Relaxed structures from a DFT study of interstitial Be at the As core of the 90° Shockley partial in BAs (F-43m)

They can include metastable forms and reference structures, such as a clean host or a free molecule. Learned potentials proposed many of the starting structures, and made any amorphous part.

The defect in the dipole's cell (As288B288Be, charge +2), relaxed in r2SCAN:
577
Lattice="16.5858 -16.6472 0.0114 18.557 16.6472 -0.0169 0 0 13.5337" pbc="T T T"
As 17.329 -14.206 0.021
B 19.242 -13.493 0.024
As 13.289 -11.435 0.007
As 19.159 -11.422 0.014
B 15.241 -10.729 0.016
B 21.075 -10.702 0.01
As 9.276 -8.67 0.014
As 15.208 -8.649 0.011
As 21.045 -8.649 0.007
B 17.167 -7.962 0.012
As 17.183 -5.886 0.011
As 22.989 -5.918 0.003
B 24.935 -5.263 0.019
B 7.253 -5.167 0.009
B 13.265 -5.172 0.007
B 19.147 -5.202 0.008
As 24.963 -3.212 0.029
As 7.189 -3.075 0.002
As 13.343 -3.085 0.008
As 19.225 -3.128 0.008
B 3.213 -2.429 0.023
B 15.358 -2.414 0.009
B 21.198 -2.45 0
As 15.574 -0.34 0.022
B 0.986 0.355 0.031
B 17.56 0.351 0.004
As 17.791 2.423 0.009
As 29.993 2.374 0.007
As 6.492 2.487 0.004
As 12.064 2.551 0.023
B 25.814 3.019 0.029
B 19.781 3.118 0.006
B 31.929 3.135 0.009
B 14.001 3.175 0.008
As 25.838 5.137 0.012
As 14.076 5.225 0.008
As 19.885 5.193 0.006
B 16.019 5.901 0.005
B 21.867 5.878 0.008
B 27.826 5.856 -0.005
As 10.252 7.974 -0.008
As 16.051 7.96 0.005
As 21.9 7.963 0.006
B 12.191 8.633 0.014
B 17.991 8.658 0.002
B 23.868 8.659 0.009
As 12.182 10.672 0.03
As 17.975 10.728 0
As 23.855 10.755 0.002
B 14.104 11.369 -0.005
B 19.911 11.432 0
As 19.837 13.508 0
B 15.941 14.176 -0.007
B 26.906 -2.586 0.107
As 2.99 -0.339 0.064
B 6.742 0.393 0.076
B 11.604 0.568 0.295
As 27.202 -0.592 0.404
B 9.951 0.563 0.991
As 29.484 -0.565 1.536
As 9.328 2.538 1.524
B 10.278 -5.122 1.648
As 10.304 -3.003 1.589
B 7.367 5.966 1.641
As 14.417 -14.216 1.699
B 16.339 -13.494 1.717
As 16.249 -11.423 1.7
As 22.045 -11.397 1.691
B 12.231 -10.768 1.677
B 18.184 -10.725 1.706
As 12.235 -8.656 1.693
As 18.144 -8.655 1.701
As 23.935 -8.652 1.677
B 8.282 -7.957 1.704
B 14.215 -7.964 1.702
B 20.086 -7.96 1.7
B 25.877 -8.007 1.695
As 25.874 -5.979 1.704
As 14.232 -5.868 1.705
As 20.099 -5.897 1.699
As 8.287 -5.832 1.696
B 16.217 -5.192 1.704
B 22.049 -5.219 1.696
As 22.112 -3.153 1.697
As 4.243 -3.102 1.716
As 16.296 -3.112 1.707
B 29.701 -2.589 1.696
B 24.065 -2.493 1.714
B 6.198 -2.364 1.728
B 12.388 -2.353 1.682
B 18.287 -2.427 1.699
As 18.481 -0.353 1.691
As 24.233 -0.41 1.681
B 20.484 0.342 1.667
B 33.231 0.342 1.686
B 14.696 0.364 1.725
As 14.899 2.44 1.702
As 20.741 2.411 1.69
As 3.644 2.454 1.705
B 28.843 2.994 1.675
B 16.862 3.125 1.701
B 22.778 3.078 1.691
B 5.521 3.195 1.687
B 11.178 3.303 1.683
As 28.815 5.126 1.681
As 16.963 5.196 1.697
As 22.851 5.169 1.695
As 11.204 5.306 1.692
B 24.85 5.84 1.711
B 13.142 5.932 1.697
B 18.924 5.891 1.696
As 13.159 7.967 1.704
As 18.962 7.966 1.695
As 24.87 7.96 1.701
B 15.089 8.652 1.697
B 20.92 8.663 1.695
As 15.073 10.706 1.696
As 20.907 10.746 1.694
B 16.992 11.413 1.692
B 22.86 11.458 1.695
As 16.921 13.48 1.684
B 18.829 14.197 1.69
As 18.62 16.289 1.697
B 27.804 -5.325 1.753
As 27.797 -3.298 1.797
As 12.73 -0.283 1.767
B 3.965 0.376 1.767
As 26.723 2.313 1.768
As 6.034 -0.266 1.867
B 26.192 0.281 1.936
As 9.846 -0.238 3.027
B 8.351 3.275 3.247
As 13.309 -11.405 3.343
B 9.405 -2.298 3.29
As 32.283 -0.4 3.339
B 23.303 0.304 3.345
B 30.246 0.272 3.315
As 29.938 2.34 3.329
As 8.333 5.297 3.312
As 17.345 -14.206 3.399
B 19.252 -13.487 3.407
As 19.161 -11.423 3.396
B 15.273 -10.729 3.399
B 21.08 -10.719 3.391
As 9.272 -8.668 3.395
As 21.044 -8.664 3.389
As 15.212 -8.647 3.392
B 11.245 -7.952 3.38
B 17.173 -7.964 3.393
B 22.974 -7.982 3.376
As 17.185 -5.889 3.392
As 22.975 -5.944 3.385
As 11.257 -5.827 3.369
B 24.916 -5.32 3.39
B 13.254 -5.158 3.397
B 19.147 -5.202 3.391
B 7.305 -5.107 3.397
As 24.928 -3.301 3.396
As 30.641 -3.218 3.406
As 13.311 -3.061 3.406
As 19.224 -3.13 3.389
As 7.296 -2.97 3.392
B 3.197 -2.434 3.4
B 15.343 -2.407 3.403
B 21.188 -2.446 3.385
As 21.348 -0.371 3.371
As 2.975 -0.342 3.415
As 15.554 -0.334 3.439
B 0.998 0.354 3.39
B 11.79 0.394 3.442
B 17.565 0.352 3.408
As 17.797 2.424 3.392
As 23.709 2.363 3.415
As 12.026 2.48 3.371
As 6.471 2.556 3.393
B 13.976 3.14 3.391
B 19.789 3.116 3.385
B 31.923 3.116 3.378
As 25.828 5.133 3.43
As 14.063 5.205 3.388
As 19.89 5.195 3.386
B 16.011 5.888 3.388
B 21.874 5.881 3.386
B 27.818 5.852 3.365
B 10.252 5.966 3.376
As 10.252 7.989 3.387
As 16.046 7.951 3.387
As 21.909 7.973 3.385
B 12.195 8.633 3.4
B 17.987 8.652 3.386
B 23.884 8.677 3.388
As 12.188 10.664 3.42
As 17.972 10.722 3.383
As 23.883 10.788 3.383
B 14.102 11.375 3.395
B 19.906 11.425 3.383
As 19.83 13.499 3.379
B 15.94 14.166 3.376
B 26.826 -2.597 3.505
B 25.809 3.015 3.47
B 6.924 0.561 3.692
As 26.511 -0.595 3.806
B 8.569 0.555 4.401
As 24.22 -0.567 4.93
As 9.189 2.52 4.926
As 10.291 -3.003 5.04
B 33.225 0.306 5.046
B 7.375 5.953 5.029
As 14.448 -14.255 5.089
B 16.359 -13.493 5.094
As 16.251 -11.426 5.091
As 22.043 -11.389 5.09
B 12.275 -10.74 5.089
B 18.186 -10.728 5.09
As 18.141 -8.659 5.087
As 23.939 -8.654 5.064
As 12.253 -8.632 5.079
B 8.28 -7.962 5.09
B 14.23 -7.959 5.085
B 20.082 -7.97 5.082
B 25.876 -7.99 5.087
As 25.873 -5.96 5.096
As 14.239 -5.867 5.083
As 20.09 -5.91 5.082
As 8.287 -5.839 5.085
B 27.809 -5.312 5.123
B 16.223 -5.193 5.084
B 22.034 -5.242 5.076
B 10.272 -5.123 5.066
As 22.081 -3.194 5.077
As 4.223 -3.122 5.084
As 16.306 -3.116 5.086
B 24.023 -2.58 5.073
B 29.662 -2.521 5.087
B 6.157 -2.369 5.082
B 18.295 -2.426 5.082
B 12.339 -2.347 5.12
As 18.493 -0.352 5.091
As 29.475 -0.429 5.055
B 20.473 0.347 5.071
B 3.846 0.371 5.12
B 14.579 0.371 5.144
As 14.884 2.438 5.09
As 20.728 2.418 5.082
As 3.643 2.46 5.088
B 16.858 3.12 5.082
B 22.747 3.1 5.083
B 28.95 3.08 5.094
B 5.526 3.214 5.09
B 11.128 3.174 5.058
Be 30.927 3.844 5.086
As 11.176 5.233 5.062
As 16.961 5.194 5.08
As 22.841 5.183 5.083
As 28.823 5.213 5.082
B 13.12 5.897 5.08
B 18.924 5.886 5.078
B 24.838 5.864 5.1
As 13.147 7.946 5.087
As 18.962 7.961 5.077
As 24.864 7.97 5.086
B 15.084 8.633 5.078
B 20.919 8.656 5.078
As 15.073 10.687 5.077
As 20.903 10.738 5.074
B 16.992 11.409 5.075
B 22.853 11.444 5.074
As 16.926 13.48 5.07
B 18.839 14.192 5.072
As 18.643 16.284 5.06
As 27.795 -3.281 5.158
As 5.8 -0.287 5.172
As 12.498 -0.259 5.241
As 26.977 2.34 5.163
B 27.532 0.3 5.323
As 8.676 -0.267 6.405
As 11.272 -5.848 6.749
B 9.135 -2.328 6.664
As 21.426 -0.38 6.728
B 23.481 0.304 6.7
B 30.421 0.271 6.714
As 23.748 2.372 6.743
B 8.348 3.255 6.659
As 8.324 5.281 6.716
As 17.341 -14.207 6.794
B 19.25 -13.492 6.789
As 13.315 -11.397 6.838
As 19.163 -11.422 6.784
B 15.276 -10.723 6.783
B 21.078 -10.702 6.777
As 9.274 -8.665 6.786
As 15.212 -8.642 6.783
As 21.046 -8.649 6.775
B 11.25 -7.962 6.774
B 17.173 -7.961 6.78
B 22.983 -7.965 6.759
As 17.184 -5.885 6.779
As 22.989 -5.918 6.77
B 24.935 -5.263 6.786
B 7.253 -5.168 6.777
B 13.266 -5.173 6.775
B 19.148 -5.201 6.775
As 24.963 -3.212 6.797
As 30.642 -3.234 6.763
As 7.189 -3.076 6.769
As 13.343 -3.085 6.775
As 19.226 -3.128 6.776
B 3.215 -2.43 6.79
B 15.358 -2.415 6.776
B 21.198 -2.45 6.767
As 32.361 -0.393 6.754
As 2.993 -0.34 6.831
As 15.574 -0.34 6.789
B 0.99 0.352 6.8
B 6.743 0.393 6.843
B 17.56 0.351 6.771
As 29.973 2.331 6.828
As 17.791 2.423 6.775
As 6.494 2.487 6.772
As 12.063 2.551 6.79
B 25.82 3.021 6.806
B 19.781 3.118 6.772
B 31.937 3.126 6.778
B 14.001 3.175 6.775
As 25.833 5.138 6.785
As 14.075 5.225 6.775
As 19.885 5.193 6.773
B 10.251 5.944 6.751
B 16.018 5.9 6.772
B 21.867 5.878 6.776
B 27.819 5.859 6.801
As 10.252 7.973 6.76
As 16.051 7.96 6.772
As 21.9 7.963 6.773
B 12.191 8.632 6.781
B 17.991 8.657 6.769
B 23.869 8.658 6.778
As 12.182 10.671 6.798
As 17.976 10.727 6.768
As 23.855 10.754 6.77
B 14.104 11.365 6.762
B 19.912 11.43 6.768
As 19.839 13.506 6.768
B 15.943 14.164 6.76
B 26.906 -2.587 6.873
B 11.604 0.568 7.062
As 27.205 -0.593 7.175
B 9.952 0.563 7.758
As 29.482 -0.564 8.318
As 9.328 2.539 8.292
As 23.935 -8.652 8.445
B 10.278 -5.122 8.416
As 10.304 -3.003 8.355
B 12.388 -2.353 8.449
As 24.233 -0.41 8.449
B 20.484 0.342 8.434
B 7.367 5.966 8.409
As 14.417 -14.217 8.49
B 16.34 -13.494 8.476
As 16.25 -11.424 8.483
As 22.045 -11.398 8.46
B 12.231 -10.767 8.504
B 18.184 -10.725 8.473
As 12.235 -8.656 8.473
As 18.144 -8.655 8.471
B 8.282 -7.956 8.481
B 14.215 -7.964 8.477
B 20.086 -7.96 8.467
B 25.877 -8.007 8.462
As 25.874 -5.979 8.472
As 14.232 -5.868 8.474
As 20.099 -5.897 8.467
As 8.287 -5.832 8.464
B 27.805 -5.325 8.52
B 16.217 -5.192 8.472
B 22.049 -5.219 8.463
As 22.112 -3.153 8.464
As 4.243 -3.102 8.484
As 16.296 -3.112 8.475
B 29.702 -2.59 8.463
B 24.065 -2.494 8.481
B 6.198 -2.364 8.496
B 18.287 -2.427 8.467
As 18.481 -0.353 8.458
As 12.73 -0.283 8.534
B 33.232 0.342 8.451
B 3.965 0.376 8.535
B 14.696 0.364 8.492
As 26.724 2.313 8.547
As 14.899 2.44 8.469
As 20.741 2.411 8.456
As 3.644 2.454 8.475
B 28.842 2.996 8.5
B 16.862 3.125 8.468
B 22.778 3.078 8.459
B 5.521 3.195 8.454
B 11.178 3.304 8.451
As 28.815 5.127 8.475
As 16.963 5.196 8.464
As 22.851 5.169 8.463
As 11.204 5.306 8.459
B 24.85 5.84 8.488
B 13.142 5.932 8.465
B 18.924 5.891 8.463
As 13.159 7.968 8.472
As 18.962 7.966 8.463
As 24.87 7.96 8.47
B 15.089 8.652 8.464
B 20.92 8.663 8.462
As 15.073 10.706 8.464
As 20.908 10.746 8.461
B 16.993 11.413 8.46
B 22.86 11.458 8.462
As 16.921 13.48 8.455
B 18.829 14.197 8.457
As 18.621 16.289 8.465
As 27.797 -3.298 8.565
As 6.034 -0.266 8.634
B 26.191 0.281 8.706
As 9.846 -0.238 9.793
B 8.35 3.275 10.014
B 22.973 -7.983 10.143
As 11.256 -5.827 10.136
B 9.405 -2.298 10.056
As 21.348 -0.371 10.138
As 32.277 -0.386 10.113
B 23.302 0.305 10.112
B 30.236 0.308 10.084
As 12.026 2.48 10.138
B 31.917 3.124 10.146
As 8.332 5.297 10.079
B 10.252 5.966 10.143
As 19.829 13.501 10.147
B 15.938 14.177 10.143
As 17.334 -14.205 10.173
B 19.244 -13.489 10.172
As 13.284 -11.443 10.174
As 19.157 -11.424 10.166
B 15.239 -10.735 10.166
B 21.077 -10.72 10.158
As 9.273 -8.673 10.167
As 15.208 -8.654 10.165
As 21.042 -8.664 10.157
B 17.167 -7.965 10.162
B 11.243 -7.945 10.158
As 17.184 -5.89 10.161
As 22.974 -5.944 10.153
B 24.916 -5.32 10.157
B 13.253 -5.156 10.166
B 19.146 -5.202 10.158
B 7.304 -5.106 10.165
As 24.928 -3.301 10.164
As 30.641 -3.214 10.175
As 13.311 -3.061 10.173
As 19.224 -3.131 10.156
As 7.296 -2.97 10.159
B 3.196 -2.433 10.167
B 15.342 -2.407 10.171
B 21.188 -2.446 10.152
As 2.972 -0.341 10.182
As 15.554 -0.334 10.206
B 0.995 0.357 10.158
B 11.79 0.394 10.208
B 17.565 0.352 10.175
As 17.797 2.424 10.158
As 23.708 2.364 10.181
As 29.962 2.382 10.151
As 6.469 2.556 10.16
B 25.804 3.012 10.247
B 13.976 3.14 10.158
B 19.789 3.116 10.152
As 25.833 5.132 10.203
As 14.063 5.205 10.155
As 19.89 5.195 10.152
B 27.825 5.849 10.171
B 16.011 5.888 10.155
B 21.874 5.881 10.154
As 10.252 7.99 10.154
As 16.046 7.952 10.154
As 21.909 7.973 10.152
B 12.195 8.634 10.167
B 17.987 8.652 10.154
B 23.884 8.677 10.157
As 12.189 10.666 10.187
As 17.971 10.724 10.151
As 23.883 10.788 10.15
B 14.102 11.379 10.162
B 19.906 11.426 10.15
B 26.826 -2.597 10.272
B 6.923 0.561 10.46
As 26.511 -0.596 10.576
B 8.568 0.555 11.168
As 24.22 -0.567 11.696
As 9.189 2.519 11.692
As 23.939 -8.654 11.831
As 12.252 -8.645 11.846
B 20.078 -7.971 11.849
As 14.24 -5.868 11.85
As 20.089 -5.911 11.849
B 22.033 -5.243 11.843
B 10.272 -5.121 11.833
As 22.081 -3.194 11.844
As 10.291 -3.002 11.807
B 24.022 -2.58 11.84
B 6.156 -2.368 11.848
B 18.295 -2.425 11.849
As 29.475 -0.416 11.822
B 20.473 0.347 11.838
B 33.223 0.345 11.814
As 20.728 2.418 11.849
B 16.858 3.12 11.849
B 22.745 3.1 11.85
B 11.128 3.174 11.825
As 11.176 5.233 11.829
As 16.961 5.194 11.847
As 28.872 5.18 11.849
B 13.12 5.897 11.847
B 18.924 5.886 11.845
B 7.374 5.953 11.796
As 18.962 7.962 11.844
B 15.084 8.634 11.845
B 20.918 8.657 11.844
As 15.073 10.689 11.844
As 20.903 10.739 11.841
B 16.991 11.414 11.842
B 22.853 11.445 11.841
As 16.924 13.487 11.837
B 18.836 14.199 11.839
As 18.632 16.29 11.827
As 14.396 -14.218 11.856
B 16.326 -13.502 11.861
As 16.237 -11.429 11.858
As 22.041 -11.389 11.857
B 12.272 -10.739 11.855
B 18.174 -10.732 11.857
As 18.138 -8.662 11.854
B 8.28 -7.96 11.857
B 14.222 -7.954 11.852
B 25.875 -7.99 11.854
As 25.874 -5.96 11.863
As 8.287 -5.838 11.852
B 27.809 -5.309 11.89
B 16.222 -5.191 11.851
As 27.797 -3.278 11.925
As 4.222 -3.121 11.851
As 16.306 -3.115 11.853
B 29.66 -2.51 11.854
B 12.339 -2.347 11.887
As 18.493 -0.352 11.858
As 5.798 -0.286 11.939
B 3.844 0.372 11.887
B 14.579 0.371 11.911
As 26.979 2.347 11.93
As 14.884 2.439 11.857
As 3.636 2.46 11.855
B 28.941 3.093 11.862
B 5.522 3.214 11.857
As 22.841 5.183 11.85
B 24.836 5.863 11.867
As 13.147 7.946 11.854
As 24.865 7.97 11.852
As 12.498 -0.259 12.008
B 27.526 0.306 12.09
As 8.675 -0.267 13.172
B 9.134 -2.328 13.431
B 8.347 3.255 13.426
B 11.249 -7.955 13.53
B 22.982 -7.965 13.526
As 11.27 -5.848 13.516
As 30.642 -3.229 13.528
As 21.427 -0.38 13.495
As 32.354 -0.378 13.514
B 23.48 0.305 13.466
B 30.412 0.304 13.481
As 23.747 2.373 13.51
As 8.324 5.281 13.482
B 10.251 5.944 13.518
